[r²SCAN and r²SCAN+rVV10] In2TeS2 in I41md (remark: signs depend on the cell's orientation): Pockels coefficient (r33) = -2.11 pm/V, Pockels coefficient (r51) = -0.57 pm/V, Pockels coefficient (r13) = 0.55 pm/V
[DFT (r2SCAN)] CaHfGe2O7 in C2 (remark: signs depend on the cell's orientation): Pockels coefficient (r63) = 0.28 pm/V, Pockels coefficient (r12) = -0.09 pm/V
[DFT (r2SCAN)] InAsO3 in R3m (remark: signs depend on the cell's orientation): Pockels coefficient (r33) = -2.87 pm/V, Pockels coefficient (r22) = -1.21 pm/V, Pockels coefficient (r51) = 0.04 pm/V, Pockels coefficient (r13) = -0.02 pm/V
[r²SCAN and r²SCAN+rVV10] Ga2Te3 in I41md (remark: signs depend on the cell's orientation): Pockels coefficient (r33) = -1.05 pm/V, Pockels coefficient (r13) = 0.67 pm/V, Pockels coefficient (r51) = -0.11 pm/V
[DFT (r2SCAN)] MoO3 in Pc (remark: signs depend on the cell's orientation): Pockels coefficient (r13) = 5.39 pm/V, Pockels coefficient (r53) = -4.63 pm/V, Pockels coefficient (r42) = -2.64 pm/V, Pockels coefficient (r51) = -1.97 pm/V
[DFT (r2SCAN)] SrLa2ZrO6 in R3 (remark: signs depend on the cell's orientation): Pockels coefficient (r13) = -3.03 pm/V, Pockels coefficient (r11) = -2.12 pm/V, Pockels coefficient (r51) = -1.14 pm/V, Pockels coefficient (r22) = -0.69 pm/V, Pockels coefficient (r33) = -0.20 pm/V, Pockels coefficient (r41) = -0.01 pm/V
[r²SCAN and r²SCAN+rVV10] BaLa2Ge2S8 in Cc (remark: signs depend on the cell's orientation): Pockels coefficient (r11) = 1.25 pm/V, Pockels coefficient (r31) = 0.83 pm/V, Pockels coefficient (r13) = -0.73 pm/V, Pockels coefficient (r33) = -0.64 pm/V, Pockels coefficient (r21) = 0.53 pm/V, Pockels coefficient (r62) = 0.51 pm/V
[r²SCAN and r²SCAN+rVV10] AgCu2NbSe4 in P-42m (remark: signs depend on the cell's orientation): Pockels coefficient (r41) = 0.56 pm/V, Pockels coefficient (r63) = 0.49 pm/V